| Compound | System | Functional | Remark | S 2p3/2 BE shift, initial-state part (reference: S bonded to 2 H in gas-phase H₂S) [eV] |
|---|---|---|---|---|
| OH-terminated α-cristobalite SiO₂(101) bearing 4.9 single Si–OH groups per square nanometer | S atom (in C2H7NSSb; bonded to H and Sb) of the adsorbed product of the step O-Sb(NMe2)2* + H2S → O-Sb(NMe2)(SH)* + HNMe2 (earlier: Sb(NMe2)3 binds at O-H and loses NMe2 as HNMe2), at a coverage of 0.61/nm² | r2SCAN ΔSCF on r2SCAN+rVV10 geometries | not checked against measurements; the product may have lower forms | 0.26 |